DFT results

According to optB88-vdW//r2SCAN+rVV10, the reaction Ru(EtCp)2 → Ru(EtCp)* + EtCp* (Ru(EtCp)2 = bis(ethylcyclopentadienyl)ruthenium) on amorphous HfO₂ surface with an OH density of 6.7 nm⁻² (1.19 nm² surface unit cell) (remark: r2SCAN+rVV10 missed its lab check on barriers; crowded by its periodic images; one patch of a glass that a learned potential made; the saddle may be that of another motion) has an activation barrier (from the adsorbed state) of 3.15 eV.
At the optB88-vdW//rev-vdW-DF2 level, the reaction Rh(acac)(CO)2(g) + Al(CH3)3(g) → RhAl(s) + CH3CCC(CH3)O(g) + C2H2(g) + 3 CO(g) + 4 H2(g) (acac: acetylacetonate) (remark: this method missed its lab check, putting depositions too far uphill) shows an electronic reaction energy of 6.34 eV, a reaction free energy with each gas at 1 bar (200 °C) of 0.95 eV, a reaction free energy with each gas at 1 bar (300 °C) of 0.03 eV and a reaction free energy with each gas at 1 bar (400 °C) of -0.89 eV.
According to B2GP-PLYP-D3(BJ)//ωB97X-D3(BJ), the gas-phase DEA reaction IrO₂F₂ + e⁻ → IrO₂F⁻ + F (remark: not checked against measurements; spin-contaminated) has a thermochemical threshold energy at 0 K of -0.70 eV.
At the r2SCAN+rVV10 level, the band of the Si-O stretch of O bonded to Hf and Si (mixed with the Hf-O stretch of O bonded to Hf and Si; one mode per cell) at the reacting site after the step Hf-O-H* + HfCl4 → Hf-O-HfCl3* + HCl (earlier: HfCl4 binds at O-H and loses Cl as HCl, then H2O replaces the grafted group's Cl with OH, releasing HCl (three times)) on hydroxylated α-cristobalite SiO₂(101) (single silanols, 4.9 OH/nm²) (1.6 nm² supercell) (remark: such values missed their lab check in r2SCAN+rVV10; the product may have lower forms) shows a harmonic wavenumber of 1029 cm-1 and a harmonic wavenumber with D in place of H of 1032 cm-1.
At the transition-state theory on optB88-vdW//r2SCAN+rVV10 level, the reaction Hf(MeCp)2Me(OMe) → C14H19HfO* + H* (by C-H scission; Hf(MeCp)2Me(OMe) = methoxo(methyl)bis(methylcyclopentadienyl)hafnium) at a full inhibitor layer of ethanol (bound by EtOH → C2H5O* + ½ H2; 6.7 per nm²), less one molecule per cell, on bare W(110) (1.48 nm² cell, gas at 10 Pa) (remark: not checked against measurements; the reference layer relaxed to a lower form; with estimated vibrations) shows a Arrhenius activation energy of the reaction from the adsorbed state (250 °C) of 2.02 eV, a log10 of the rate constant of the reaction from the adsorbed state in s⁻¹ (250 °C) of -8.8 and a log10 of the reaction probability per collision (250 °C) of -20.5.
At the GGA-PBEsol level, orthorhombic ZrSn₂ (Fddd) (r2SCAN-relaxed structure, a < b < c) shows a mean Fermi velocity of 7.42 ×10⁵ m/s.
At the ωB97M-V/C-PCM//B3LYP-D4 level, the aqueous reaction of H₃PO₄ with TaO(OH)₂-NHTaO(OH)₂ (a model cluster for the oxidised surface of tantalum nitride) that breaks the Ta–N bond (microsolvated by 3 extra waters, 1 mol/L etchant, metal binds the entering ligand first) (remark: this method missed its lab check; includes the metal's uptake of water; the metal may hold too few waters; forms with a further bridge, which can be much lower, were left out) shows a Gibbs energy of the reactant complex relative to the separated reactants (25 °C) of -105.0 kJ/mol, a Gibbs energy of the first transition state relative to the separated reactants (Ta-O forms, 25 °C) of -90.4 kJ/mol, a Gibbs energy of the intermediate relative to the separated reactants (with the bond whole and a new group other than water on the metal, 25 °C) of -148.7 kJ/mol, a Gibbs energy of the second transition state relative to the separated reactants (Ta-N breaks, 25 °C) of -108.1 kJ/mol and a Gibbs energy of the product complex relative to the separated reactants (25 °C) of -195.1 kJ/mol.
According to r2SCAN+rVV10, titanium-doped HfO₂, monoclinic P21/c polymorph, 12.5% cation-site doping (polar-phase (111) in-plane lattice, ε_∥ = +2%, this phase in its lowest-energy epitaxial orientation, single quasirandom Hf₂₈Ti₄O₆₄ supercell) has an effective coordination number of Ti of 6.2, a mean bond length of Ti of 2.024 Å, an effective coordination number of Hf of 6.7, a mean bond length of Hf of 2.119 Å, an effective coordination number of O of 3.4 and a mean bond length of O of 2.103 Å.
At the RPBE//rev-vdW-DF2 level, the reaction Mo(acac)* → Mo(CH3C(O)CC(CH3)O)* + H* on Mo(110) (acac: acetylacetonate) (remark: this method puts whole depositions too far uphill) shows a reaction energy (each species adsorbed separately) of -0.41 eV.
According to r2SCAN on r2SCAN+rVV10 geometries, the reaction Hf-O + HF → Hf-F + H-O of one molecule with one Hf-O bond in HfAl₂O₅ (amorphous) (one 2.12 Å bond, chosen for its low-lying saddle point, between the attacked Hf (bonded to 6 O) and the leaving O (bonded to 2 Al and 1 Hf, at 100° and 106° to the bond)) (remark: the same calculation in r2SCAN+rVV10 missed its lab check on reaction energies; a learned potential made the glass; the search is unsure in glasses with a metal; the molecule falls apart with no barrier; the attacked bond doesn't fully break) has a reaction energy (from the free gas and the empty glass, negative if favourable) of -0.47 eV.
According to optB88-vdW//rev-vdW-DF2, the reaction Ti(CH3CH(CH3)O)4* → Ti(CH3CH(CH3)O)3* + CH3CH(CH3)O* on Si-terminated C54-TiSi2(111) (remark: this method puts whole depositions too far uphill) has a reaction energy (each species adsorbed separately) of -0.05 eV.
At the DLPNO-CCSD(T)/CBS//B3LYP-D4 plus ωB97M-V/SMD solvation level, the aqueous Si(OSiH₃)₂(OH)-OH + HF + H₃O⁺ reaction (Si–O cleavage, SiO₂ cluster model) (3 additional explicit water molecules, 1 M preassociated etchant, alternative associative pathway, not the lowest path found) (remark: this method missed its lab check) shows a Gibbs energy barrier at 25 °C (largest rise from the reactants or any minimum reached first) of 79.2 kJ/mol.
According to TASK on r2SCAN geometries, InAs (F-43m) with C on 3.7% of the As sites (6.6×10²⁰ cm⁻³) (periodic array of neutral dopants, at the undoped r2SCAN+rVV10 lattice, no spin-orbit coupling) (remark: the same calculation in HSE06 missed its lab check) has a rise of the absorption edge of 0.242 eV, an optical effective mass of the holes of 0.479 m_e and a unscreened plasma energy of 1.38 eV.
At the HSE level, OH on Se's site in free-standing monolayer PdSe2 (pentagonal) (remark: such sites, shapes and spins missed their lab check) shows a net spin moment (charge +1) of 0.0 μB, a net spin moment (charge 0) of 1 μB and a net spin moment (charge -1) of 0.0 μB.
According to LAK, orthorhombic Mo₂RuB₂ (Pnnm) (r2SCAN-optimized geometry with lattice parameters c < a < b) has a mean Fermi velocity of 3.25 ×10⁵ m/s.
According to B2GP-PLYP-D3(BJ)//ωB97X-D3(BJ), the gas-phase dissociative ionization e⁻ + In(C5Me5)Me2 → In(C5Me5)Me + CH3⁺ + 2 e⁻ (remark: not checked against measurements) has a thermochemical threshold energy at 0 K of 12.13 eV.